TlAgSe2 in P-31m, trigonal
functional: r²SCAN
calculated bandgap: 0.00 eV
lab value: TlAgSe2 (phase not stated): band gap 0.72 eV

Pb4(BO3)2(SO4) in P2_1/c, monoclinic, based on the r2SCAN crystal structure
functional: G₀W₀@PBE
calculated bandgap: 4.78 eV
lab value: band gap 4.03 eV (monoclinic)

jadarite NaLiHSiB3O8
functional: PBE+D3
calculated bandgap: 5.41 eV

CsTmCdTe3 in Cmcm, on the r2SCAN+rVV10 structure
functional: TASK
remark: 4f levels left out
calculated bandgap: 2.71 eV
lab value: band gap 2.01 eV (orthorhombic)